Calculated properties

| formula | space group | system | functional | remark | specific surface energy [J/m2] |
|---|---|---|---|---|---|
| LiLaMg2 | Fm-3m | (100) surface | r2SCAN meta-GGA | - | 0.81 |
| platinum aluminum silicide PtAlSi | F-43m, no. 216 | (111) face | r2SCAN meta-GGA | - | 1.28 |
| InGa2AlBi2Sb2 | R3m | (0001) surface | r2SCAN meta-GGA | - | 0.50 |
| Sr₃Ca₃HfSn₅O₁₈(011) slab | P2₁/m, no. 11 | - | r2SCAN meta-GGA | - | 0.97 |
| chalcopyrite CuBSe₂(102) slab | - | - | r2SCAN+rVV10 | - | 0.57 |
| PdSiS₃(001) slab | C2/m, no. 12 | - | r2SCAN+rVV10 | - | 0.15 |
| calcium scandium tantalum oxide Ca₂ScTaO₆ | P-1, no. 2 | (001) face | r2SCAN meta-GGA | may be polar | 1.55 |
| intermetallic W₃Tc(111) slab | Fm-3m, no. 225 | - | r2SCAN meta-GGA | - | 3.40 |
| niobium hydride Nb₂H₃ | Fdd2, no. 43 | (110) face | r2SCAN meta-GGA | - | 1.09 |
| NaPb₂LaSnSe₅(11-20) slab | R3m, no. 160 | - | r2SCAN meta-GGA | - | 0.51 |
| Cs₂HgSiTe₄(100) slab | C2, no. 5 | - | r2SCAN+rVV10 | - | 0.25 |
| TiSi₃₉C₄₀(001) slab | Cm, no. 8 | - | r2SCAN meta-GGA | may be polar | 3.87 |
| intermetallic PdAgAu(114) slab | I4₁/amd, no. 141 | - | r2SCAN meta-GGA | - | 1.22 |
| zinc beryllium telluride Zn₇BeTe₈ | F-43m, no. 216 | (331) face | r2SCAN+rVV10 | - | 0.56 |
| Ti2Sn3O10 | Cmm2 | (010) surface | r2SCAN meta-GGA | - | 0.94 |
| A15 Mo₃Ir(221) slab | - | - | DFT (PBEsol) | - | 3.24 |
| Cu₂Pt₄SiB₂S₁₀(130) slab | P222₁, no. 17 | - | r2SCAN meta-GGA | - | 0.80 |
| magnesium tin telluride Mg₂SnTe₄ | I-4, no. 82 | (211) face | r2SCAN+rVV10 | - | 0.53 |
| rubidium copper selenide RbCu₃Se₂ | R-3m, no. 166 | (11-20) face | r2SCAN+rVV10 | perhaps lowered by a distortion | 0.20 |
| Ru3IrSb9Te3 | R3 | (4-3-11) surface | r2SCAN meta-GGA | may be polar | 0.99 |
| Na2Pt3Sb | P63/mmc | (10-12) surface | r2SCAN meta-GGA | - | 0.76 |
| nickel gallium telluride Ni₃GaTe₂ | P6₃/mmc, no. 194 | (10-14) face, no spin | r2SCAN+rVV10 | - | 0.60 |
| ordered ScSe₀.₅S₀.₅(10-11) slab | P-6m2, no. 187 | - | r2SCAN meta-GGA | - | 1.03 |
| niobium germanide Nb₁₉Ge₅ | Pmmm, no. 47 | (011) face | r2SCAN meta-GGA | - | 2.25 |